AlH(CH₃)₂* → AlH(CH₃)* + CH₃* over NiAl(110) terminated by Al and Ni, CH₃ precoverage 7.5 nm⁻², 0.94 nm² cell
functional: rev-vdW-DF2
remark: this method puts whole depositions too far uphill; the layer rearranges into a lower form than its reference; an adsorbed state may be short-lived
reaction energy (each species adsorbed separately): -0.36 eV

reaction Ni(dmap)* + H* → Ni* + Hdmap* on Al-terminated Ni2Al3(10-11), Hdmap: 1-dimethylamino-2-propanol, dmap: 1-dimethylamino-2-propoxide
functional: RPBE//rev-vdW-DF2
remark: this method puts whole depositions too far uphill
reaction energy (each species adsorbed separately): 1.87 eV

densified amorphous SiO2, reaction Si-O + HCl → Si-Cl + H-O of one molecule with one Si-O bond, mean over 3 typical bonds
functional: PBE0-D3(BJ) on r²SCAN+rVV10 geometries
remark: the same calculation in r2SCAN+rVV10 missed its lab check on reaction energies; the glass is a bond-switching model; at some sites the attacked bond doesn't fully break
reaction energy (from the free gas and the empty glass, negative if favourable): 1.88 eV

the reaction CH3CH2OH* → CH2CH2OH* + H* on Mo(110) precovered with 2.9 (CH3)3CN per nm², 1.75 nm² cell
functional: rev-vdW-DF2
remark: not checked against measurements
reaction energy (each species adsorbed separately): -0.32 eV